O atom transfer from adsorbed CH3O to the Si-terminated NbSi2(10-12) surface, leaving CH3* was studied in harmonic transition-state theory on r2SCAN+rVV10//rev-vdW-DF2 (remark: the same calculation in rev-vdW-DF2 missed its lab check on barriers; a structure isn't fully relaxed; the surface itself rearranges), where its log10 of the forward rate constant in s⁻¹ (200 °C) equals -1.0, its log10 of the forward rate constant in s⁻¹ (300 °C) equals 1.6 and its log10 of the forward rate constant in s⁻¹ (400 °C) equals 3.4.
Within PBEsol on HSE06 geometries, the mean line of the regular N atoms inside the GaN in a stack of SiO2-covered GaN(1-100) (remark: one small model of the interface) is found to have a standard deviation over atoms of the initial-state N 1s shift of 0.05 eV.
Within PBEsol on HSE06 geometries, Ge on Ga's site next to a vacancy of Ga in beta-Ga2O3 (space group C2/m) (charge 0, spin 1, on the Ga site with 4 O at a mean 1.84 Å and the Ga site with 4 O at a mean 1.84 Å, about C2h symmetry) is found to have a net spin on all the Ga atoms of -0.03 electrons, a net spin on all the Ge atoms of 0.00 electrons and a net spin on all the O atoms of 2.03 electrons.
orthorhombic Pca2_1 ZrO2 with Gd and Si on 12.5% and 6.25% of the cation sites and compensating V_O on 3.12% of the O sites (σ = 0, Zr26Gd4Si2O62 SQS (one configuration), monodomain, direction 1 = longest axis, direction 3 = +P defined from the fluorite structure) was studied in HSE06 hybrid DFT (remark: not checked against measurements; the polar phase is strongly distorted), where its elastic constant C44 equals 59 GPa, its elastic constant C55 equals 54 GPa and its elastic constant C66 equals 82 GPa.
Within r2SCAN + Landauer transport, the Σ33 (225)[1-10] symmetric tilt grain boundary in CsCl-type NiAl (remark: this method missed its lab check on pure metals' clean boundaries; a lower structure may exist; may depend on the cell's size) is found to have a specific resistance of 0.456 fΩ m², a mean electron reflection probability of 32.0 % and a Landauer conductance per area of 0.7010 ×10¹⁵ S/m².
Within RPBE//rev-vdW-DF2, the reaction MoF6* → MoF5* + F* on Si-terminated tetragonal MoSi2(112) precovered with 7.3 H per nm² (1.24 nm² cell) (remark: the surface itself rearranges; the layer rearranges into a higher form than its reference, and a lower one may exist; the saddle is mainly another motion than the bond's breaking) is found to have an energy of the transition state relative to the gas-phase reactant of -0.84 eV.
the Na + Sn system (two neutral atoms in free space) (lowest potential curve found, separated-atom asymptote set to zero) was studied in scalar-relativistic MP2 (remark: not checked against measurements), where its interaction energy (0.6 Å apart) equals 608.5 eV, its interaction energy (0.7 Å apart) equals 373.0 eV, its interaction energy (0.8 Å apart) equals 240.8 eV, its interaction energy (0.9 Å apart) equals 154.7 eV, its interaction energy (1 Å apart) equals 97.58 eV and its interaction energy (1.1 Å apart) equals 61.98 eV.
a Si dangling bond (backed by three O) with added OH near the interface of nitrided SiO2 on Si(001) (5.9 angstroms inside the SiO2 (amorphous) from interface 1) was studied in HISS (remark: one site in one model; the site was built around H, so may be tight; a lower structure may be missing; not checked against measurements), where its passivation reaction energy (negative if exothermic) exchanging atoms with O2 molecules and H2 molecules (Fermi level at mid-gap of Si) equals -5.46 eV and its passivation reaction energy (negative if exothermic) from H2O, releasing 1/2 H2 (Fermi level at mid-gap of Si) equals -2.71 eV.
Within r2SCAN+rVV10, the reaction TiCl4 → TiCl3* + Cl* at a full inhibitor layer of (dimethylamino)trimethylsilane (bound by SiMe3(NMe2) → SiC5H14N* + ½ H2; 1.9 per nm²), less one molecule per cell, on clean (0001) facet of Ru (surface cell area 1.57 nm²) (remark: an unconfirmed saddle) is found to have a reacting Ti-Cl distance at the transition state of 2.72 Å, a reacting Ti-Ru distance at the transition state of 2.81 Å and a reacting Cl-Ru distance at the transition state of 2.82 Å.
Within r2SCAN meta-GGA, an O atom (bonded to 1 In and 3 Zn; 3.54 Å from the defect) at an O vacancy holding one H (charge +1; as H on metal; the missing O was bonded to 4 Zn; nearest metals Zn at 2.0 Å, Zn at 2.1 Å, Zn at 2.2 Å, Zn at 2.6 Å and Zn at 3.6 Å) in amorphous indium zinc oxide with an atomic In:Zn ratio of 1:5 (remark: not checked against measurements; a learned potential made the glass; includes a lasting rearrangement of the glass; without the cell's charged background, about 0.2 eV higher per unit of positive charge; with the core hole its sign may differ) is found to have an initial-state O 1s binding-energy shift (relative to its element's mean in the defect-free film) of -0.08 eV and an initial-state O 1s binding-energy shift (relative to the same atom without the defect) of -0.28 eV.
Within ωB97X-D3(BJ), the product complex of the gas-phase ligand exchange TiBr4 + Al(N(CH3)2)3 → Ti(N(CH3)2)Br3 + Al(N(CH3)2)2Br (S = 0) is found to have a Al-Br distance (bond that the reaction forms) of 2.29 Å and a Al-Br Mayer bond order (bond that the reaction forms) of 1.11.
gaseous W(CO)2(NO) (name: dicarbonyl(nitrosyl)tungsten) was studied in ωB97X-D3(BJ), where its zero-point energy equals 0.643 eV, its lowest harmonic wavenumber equals 61 cm-1 and its highest harmonic wavenumber equals 2084 cm-1.
Within optB88-vdW//r2SCAN+rVV10, the reaction OH* + BuPO3H2 → O2P(OH)Bu* + H2O (BuPO3H2 = butylphosphonic acid) on Cu2O(100) with bridging OH at an areal density of 5.6/nm², standing in for copper's native oxide (surface cell area 1.43 nm²) (remark: r2SCAN+rVV10 missed its lab check on barriers) is found to have an activation barrier (from the adsorbed state) of 0.52 eV and a transition-state energy (relative to the separated reactants) of -1.07 eV.
Within r2SCAN+rVV10, a vacuum-separated ZrO2 (001) slab containing 8 cation planes and constructed from the non-centrosymmetric orthorhombic structure (space group Pca2_1) ([001] polar axis, two-sided H2O adsorption, 2 per side per 27 Å² cell, sides defined by the as-cut polarization) (remark: not checked against measurements; the film left that phase as it relaxed, and what it became depends on the search; sensitive to the arrangement of H) is found to have a vacuum level at the polarization's positive face minus that at its negative face of -0.67 eV.
hexafluorobutadiene adsorbed on hydroxylated bixbyite Y2O3(111), with 3.1 bridging OH per nm² (coverage 0.52 per nm², intact) was studied in ωB97M-V//r2SCAN+rVV10 (remark: not checked against measurements; at best metastable, as a reacted form is lower in r2SCAN+rVV10), where its adsorption energy (negative if bound) equals -2.24 eV.
Within r2SCAN+rVV10, a free-standing (100) film of 8 cation layers cut from monoclinic (P21/c) Hf0.5Zr0.5O2 (Hf and Zr in alternate planes, bare) (remark: not checked against measurements) is found to have a surface energy (mean of both faces) of 2.06 J/m2, an energy relative to the bulk monoclinic (P21/c) phase of 441.9 meV per cation and a magnitude of the difference between its faces' vacuum levels of 0.00 eV.
Within r2SCAN with half a core hole, an O atom (neighbours Zn at 1.95 Å (which has 4 O), Zn at 2.12 Å (4 O), In at 2.13 Å (5 O), In at 2.15 Å (5 O)) in amorphous indium zinc oxide with an atomic In:Zn ratio of 1:3 (melt-quench model no. 3, without defects, 1 eV smearing, energy calibration from the experimental ZnO peak position) (remark: such values missed their lab check; a learned potential made the glass) is found to have an onset of the O K-edge absorption (where the cross-section reaches 0.25 Mb) of 531.49 eV, a centroid of the O K-edge absorption (over 528 to 548 eV) of 538.72 eV, a peak energy of the O K-edge absorption (1st of 3 peaks) of 535.2 eV, a peak energy of the O K-edge absorption (2nd of 3 peaks) of 537.1 eV and a peak energy of the O K-edge absorption (3rd of 3 peaks) of 544.4 eV.
Within r2SCAN+rVV10, the reaction O-Sn(NMe2)3* + OH → O-Sn(NMe2)2(OH)* + NMe2 (ligand's substitution by a radical; following O-H* + Sn(NMe2)4 → O-Sn(NMe2)3* + HNMe2; the grafted Sn is bonded to one O of the surface) on α-cristobalite SiO2(101) with 4.9 single silanols per nm² (1.63 nm² cell) (remark: the saddle may be that of another motion) is found to have a Sn-O distance at the transition state (a bond that the reaction forms) of 1.96 Å, a Sn-N distance at the transition state (a bond that the reaction breaks) of 3.15 Å and a lower bound on the transition state's imaginary frequency of 57 cm-1.
Within ωB97M-V//ωB97X-D3(BJ), gaseous BMe2(NCO) (name: (isocyanato)dimethylborane) (remark: not checked against measurements) is found to have a vertical ionization energy of 10.40 eV and an adiabatic ionization energy of 9.91 eV.
A surface Ir atom (bonded to 9 Ir, and to O of the adsorbate; 1.2 Å below the adsorbate-free surface's top heavy atom) beside intact adsorbed AlMe2(OiPr) on Ir(111)-(2×2)-O (θ = 1/4, fcc sites) (coverage = 0.98/nm2) was studied in r2SCAN on r2SCAN+rVV10 geometries (remark: at best metastable, as a reacted form is lower), where its Bader charge of Ir (ground state) equals 0.19 e and its Bader charge of Ir (with the core hole, counting its charge) equals 0.02 e.
Within RPBE//rev-vdW-DF2, the Pt-Al compound Pt3Al (space group P4/mbm, tetragonal) (remark: not checked against measurements) is found to have a harmonic free energy of formation at 200 °C of -0.682 eV/atom, a harmonic free energy of formation at 300 °C of -0.680 eV/atom and a harmonic free energy of formation at 400 °C of -0.678 eV/atom.
Germanium substituting for nitrogen in beta-Si3N4 (space group P63/m, hexagonal) (charge -2, spin 1/2, on the N site with 3 Si at a mean 1.74 Å, about Cs symmetry, nucleus: Si with 4 N at 1.67 to 1.74 Å, 3.05 Å from the atom with the most spin, mean of 2 alike) was studied in HSE06 hybrid DFT (remark: this charge is never the stable one), where its net spin on the atom (in its Voronoi cell) equals 0.032 electrons, its net s spin on the atom (in its PAW sphere) equals 0.012 electrons, its net p spin on the atom (in its PAW sphere) equals 0.016 electrons and its net d spin on the atom (in its PAW sphere) equals 0.003 electrons.
Within r2SCAN meta-GGA, diffusion of the Sn_Hf-v_Hf complex in monoclinic HfO2 (path: the lowest for long-range travel along one line, charge -4) (remark: a rival form or path lies close; not checked against measurements) is found to have a migration volume (positive if pressure raises the barrier) of -1.2 Å³, a slope of the migration barrier with tensile biaxial strain in the (001) plane of -250 meV/% and a slope of the migration barrier with tensile strain under uniaxial stress along [100] of -111 meV/%.
A Zn atom (neighbours O at 1.92, 1.93, 1.99 and 2.14 Å; H at 1.88 Å; nearest metal Zn at 2.64 Å; 1.88 Å from the defect) at interstitial H (charge 0; as H on metal; nearest metals Zn at 1.6 Å, Zn at 1.7 Å, Zn at 1.9 Å, Zn at 3.2 Å and Zn at 3.2 Å) in amorphous In-Ga-Zn oxide (In:Ga:Zn = 2:1:3) was studied in r2SCAN meta-GGA (remark: a learned potential made the glass; the structure isn't a minimum in HSE06; the isotropic part lacks core polarization; this form is never the stable one in HSE06), where its isotropic ⁶⁷Zn hyperfine coupling equals -16.5 MHz, its principal ⁶⁷Zn hyperfine value (smallest in size) equals -9.5 MHz, its principal ⁶⁷Zn hyperfine value (middle in size) equals -18.8 MHz and its principal ⁶⁷Zn hyperfine value (largest in size) equals -21.3 MHz.